tetragonal ordered YPt2Ge0.5Si1.5 [P-4m2, no. 115] was studied in r2SCAN meta-GGA, where its shear modulus of elasticity equals 41.7 GPa, its Young's modulus E equals 115 GPa, its ν equals 0.38, its ρ equals 10.6 g/cm3, its bulk modulus (K) equals 161 GPa and its universal elastic anisotropy index equals 2.0. TiZn2 [Fd-3m] was studied in r2SCAN meta-GGA, where its shear modulus of elasticity equals 79.0 GPa, its Young's modulus E equals 194 GPa, its ν equals 0.23, its ρ equals 6.69 g/cm3, its bulk modulus (K) equals 119 GPa and its universal elastic anisotropy index equals 0.01. orthorhombic FePt6Zn5 [Immm, no. 71] was studied in r2SCAN meta-GGA, where its shear modulus of elasticity equals 72.8 GPa, its Young's modulus E equals 195 GPa, its ν equals 0.34, its ρ equals 15.2 g/cm3, its bulk modulus (K) equals 200 GPa and its universal elastic anisotropy index equals 0.69. Within r2SCAN meta-GGA, Ir3PtGa4 [P4/mmm] is found to have a shear modulus of elasticity of 59.2 GPa, a Young's modulus E of 163 GPa, a ν of 0.38, a ρ of 15.4 g/cm3, a bulk modulus (K) of 227 GPa and a universal elastic anisotropy index of 1.5.